Calculated properties

We ran vdW-DF on the (100) Al$_5$N$_3$As$_2$ surface (I$\bar{4}$m2) (3.5 Å film) and found that its theoretical bandgap is 0.4 eV. When the (100) marcasite-type ruthenium diarsenide surface (13.7 Å film) is calculated with PET-OMat-S (machine-learned potential), the specific surface energy is 1.8 J/m^2. We ran PBE+D3(BJ) on NbMo3Se8 (Pmm2) and found that its a is 3.318 Å, its b lattice parameter is 12.56 Å and its unit-cell edge length c is 5.749 Å. When Cs$_2$ZnS$_2$O$_6$ (R$\bar{3}$m) is calculated with GGA-PBE (remark: doubtful: it relaxed to a cell whose proportions differ from the given one's by over 8%), the volume is 19 Å3/atom. We ran r²SCAN on a copper substitutional on nickel (Cu$_{\mathrm{Ni}}$) (next to 4 Pt and 6 Si) in Pt$_4$Ni$_4$Ge$_3$Si$_5$ (Pm) (1 in 8) and found that its electronic density of states near the Fermi level (within about 0.4 eV) is 0.277 states/eV per atom. When SnGeSi (P3m1) is calculated with r²SCAN, the a is 4.164 Å and the unit-cell edge length c is 10.26 Å. We ran LAK on Sr2CaAsBr3 (P4/mmm) and found that its formation energy per atom is -2.1 eV/atom. When a chlorine substitutional on selenium (Cl$_{\mathrm{Se}}$) in a sheet of GePtS$_2$Se$_2$ (1 in 12) is calculated with GGA-PBEsol (remark: doubtful), the energy of substitution is 0.2 eV. When the (110) CsCl-type cobalt monoaluminide surface (9.9 Å film) is calculated with LDA, the WF is 5.1 eV. When AlInSb2 (P-4m2) is calculated with LDA (remark: doubtful: the gap is so narrow that the bands may be crossed or inverted), the theoretical bandgap is 0.1 eV. When the (110) HfZrCrN$_3$ surface (I4mm) (6.7 Å film) is calculated with PET-OMat-S (machine-learned potential), the specific surface energy is 1.1 J/m^2. When the (010) surface of ScInN2 (C2/m) (6.5 Å film) is calculated with vdW-DF-cx (remark: doubtful: it includes the strain energy of another functional's geometry), the specific surface energy is 2.4 J/m^2. When a zinc substitutional on aluminum (Zn$_{\mathrm{Al}}$) (site 4 of 4) in TiTaAl$_4$ (Amm2) (1 in 24) is calculated with MACE-MPA-0 (machine-learned potential), the energy of substitution is 0.3 eV. When a neutral tungsten vacancy defect (Vac$_{\mathrm{W}}$) (site 1 of 2) in TaW$_3$Se$_8$ (P$\bar{6}$m2) (36-atom cell) is calculated with rev-vdW-DF2, the electronic density of states near the Fermi level (within about 0.4 eV) is 0.442 states/eV per atom. When a neutral nitrogen vacancy defect (Vac$_{\mathrm{N}}$) (next to 1 Ge and 2 Si) in ordered Ge$_{0.5}$Si$_{2.5}$N$_4$ (I$\bar{4}$) (28-atom cell) is calculated with r²SCAN, the total spin moment per cell is 0.999 μ_B and the largest atomic spin magnetic moment is 0.176 μ_B. We ran PET-OMat-S (machine-learned potential) on SnGe2SeTe2 (Cm) and found that its bulk modulus is 29 GPa. When the (001) cadmium metal surface (I4/mmm) (13.1 Å film) is calculated with r2SCAN+rVV10, the WF is 3.9 eV. Experiment gives Cd (P63/mmc) a work function of 4 eV (photoelectric). When a 2D sheet of Sn$_3$ZnO$_4$ (I4mm) (1 layer) is calculated with PBE+D3(BJ), the formation energy per atom is -1.2 eV/atom. We ran PBE+U on the (100) surface of HfTiO4 (I-4m2) (5.9 Å film) (remark: doubtful: it includes the strain energy of another functional's geometry) and found that its specific surface energy is 0.9 J/m^2. We ran GGA-PBEsol on a neutral nitrogen vacancy defect (Vac$_{\mathrm{N}}$) (site 2 of 4) in ordered Hf$_{0.5}$Ti$_{0.5}$N (P2/m) (24-atom cell, from the pure elements) and found that its formation energy E$_f$ is 3.3 eV. We ran GGA-PBEsol on Si$_3$Ge$_2$Sn (P3m1) and found that its volume is 23 Å3/atom. We ran GGA-PBE on ordered TaAs$_{0.5}$P$_{0.5}$ (Imm2) and found that its bulk modulus is 190 GPa. When the (001) Al$_2$Si$_2$O$_7$ surface (C2/c) (4.4 Å film) is calculated with GGA-PBEsol, the specific surface energy is 1.5 J/m^2. We ran GGA-PBE on a nitrogen substitutional on carbon (N$_{\mathrm{C}}$) (site 2 of 4) in NbSi$_2$C$_3$ (R3) (1 in 12) and found that its a is 5.531 Å, its unit-cell edge length c is 15.86 Å, its average distance from the dopant site to its 4 nearest neighbors is 1.956 Å and its relative variation of the volume per atom is -0.859 %.